DFT results

[r²SCAN] In3Al2P2Sb3 (R3m), on the lattice of In3Ga2P2Sb3: mean nearest-neighbor separation = 2.618 Å, average Al-site bond length (4 nearest neighbors) = 2.625 Å
[r²SCAN] cubic CaFeO3 (Pm-3m), on the lattice of SrFeO3: mean nearest-neighbor separation = 2.072 Å, average Ca-site bond length (12 nearest neighbors) = 2.706 Å
[r²SCAN] Si₃Ge₂Sn (No. 119), uniaxial ε_[001] = +2.4%, ε_⊥ = 0: mean nearest-neighbor separation = 2.456 Å, min. Sn–1NN distance = 2.612 Å, distance from tin to the furthest atom in its first coordination sphere = 2.612 Å
[r²SCAN] Hg₇Cu (No. 69), using the Ag₇Cu cell parameters: mean nearest-neighbor separation = 2.747 Å, average Hg-site bond length (12 nearest neighbors) = 2.872 Å
[r²SCAN] SrCuIn (C2/m), on the lattice of SrAgIn: mean nearest-neighbor separation = 2.938 Å, average Cu-site bond length (4 nearest neighbors) = 2.825 Å
[r²SCAN] TaMo₅ (No. 65), (001) in-plane biaxial strain of +2%, no out-of-plane cell relaxation: mean nearest-neighbor separation = 2.755 Å, min. Mo–1NN distance = 2.743 Å, distance from molybdenum to the furthest atom in its first coordination sphere = 2.816 Å
[r²SCAN] Rh2Al3 (P-3m1), on the lattice of Pt2Al3: mean nearest-neighbor separation = 2.549 Å, average Rh-site bond length (11 nearest neighbors) = 2.688 Å
[r²SCAN] VAu (No. 123), using the VPt cell parameters: mean nearest-neighbor separation = 2.684 Å, average Au-site bond length (12 nearest neighbors) = 2.706 Å
[GGA-PBEsol] CsRbIn₂I₆ (No. 8), using the CsRbIn₂Br₆ cell parameters: mean nearest-neighbor separation = 2.922 Å, mean radius of the first coordination shell around the iodine site = 2.770 Å
[HSE] BaInGeH (No. 156), using the SrInGeH cell parameters: mean nearest-neighbor separation = 2.274 Å, average Ba-site bond length (3 nearest neighbors) = 2.602 Å
[r²SCAN] Ba3Zn2As4 (C2/m), on the lattice of Ba3Zn2P4: mean nearest-neighbor separation = 2.742 Å, mean radius of the first coordination shell around the arsenic site = 2.523 Å
[r²SCAN] In₄NAs₃ (No. 38), (001) in-plane biaxial strain of -2.25%, no out-of-plane cell relaxation: mean nearest-neighbor separation = 2.382 Å, min. As–1NN distance = 2.525 Å, distance from arsenic to the furthest atom in its first coordination sphere = 2.651 Å
[r2SCAN+D3(BJ)] VCl₂ (No. 12), shear strain of +4.5% between the [010] and [001] directions: mean nearest-neighbor separation = 2.472 Å, min. Cl–1NN distance = 2.472 Å, distance from chlorine to the furthest atom in its first coordination sphere = 2.481 Å
[r²SCAN] VZrTaO6 (P42nm), on the lattice of VRuTaO6: mean nearest-neighbor separation = 1.955 Å, average Zr-site bond length (6 nearest neighbors) = 2.046 Å
[r²SCAN] MgZn₅S₅Se (No. 156), using the CdZn₅S₅Se cell parameters: mean nearest-neighbor separation = 2.367 Å, average Mg-site bond length (4 nearest neighbors) = 2.431 Å
[r²SCAN] BaTiO₃ (No. 38), shear strain of +2.25% between the [001] and [010] directions: mean nearest-neighbor separation = 2.061 Å, min. Ba–1NN distance = 2.771 Å, distance from barium to the furthest atom in its first coordination sphere = 2.978 Å